Calculated properties

Compound & Space group & Method & Result \\
\hline
ThO2 & Pnma & r²SCAN & elastic constant (C44) 42.5 GPa; elastic constant (C55) 64.5 GPa; elastic constant (C66) 89.4 GPa \\
HfPuK$_2$Se$_4$ & P2/m, monoclinic & r2SCAN+rVV10 & nearest neighbours (Hf–Se) 2.71 Å; nearest neighbours (Pu–Se) 2.92 Å; nearest neighbours (K–Se) 3.17 Å \\
MnBi$_6$Te$_{10}$ & R$\bar{3}$m, rhombohedral & r2SCAN+rVV10 & field gradient Vzz (Mn) 0.59 ×10²¹ V/m²; field gradient's asymmetry (Mn) 0.00; quadrupole coupling size (Mn) 4.67 MHz; highest NQR line (Mn) 1.40 MHz \\
Sc$_8$PTe$_3$Se$_3$ & R$\bar{3}$m, rhombohedral & r²SCAN & width of hyperbolic range 0.00 eV; mean interband ε2 from 800 to 2500 nm 24 \\
TaBaH$_7$ & P2$_1$, monoclinic & r²SCAN & quadrupole coupling size (Ta) 1585 MHz; highest NQR line (Ta) 336 MHz \\
MnCo$_2$O$_6$ & Cmce, orthorhombic & r2SCAN+U+rVV10 shifted to the HSE06 gap & computed onset above band gap 0.24 eV; onset of direct absorption at 10 per μm 2.91 eV; direct absorption at 589 nm 0.00 per μm; efficiency of an ideal solar cell 0.5 μm thick by direct absorption 10.7 % \\
Al$_2$CaBa$_2$Ge$_2$ & Immm, orthorhombic & r²SCAN & plasma frequency 2.10 eV; rms Fermi velocity 4.14 ×10⁵ m/s; resistivity times mean free path 47.4 ×10⁻¹⁶ Ω m²; lowest plasma frequency 0.67 eV; highest plasma frequency 2.89 eV; resistivity times mean free path along best axis 25.4 ×10⁻¹⁶ Ω m² \\
Ga$_5$ZnSc$_2$ & Pbam, orthorhombic & r²SCAN & reflectance (450 nm) 70 %; reflectance (550 nm) 70 %; reflectance (633 nm) 68 %; reflectance (650 nm) 67 % \\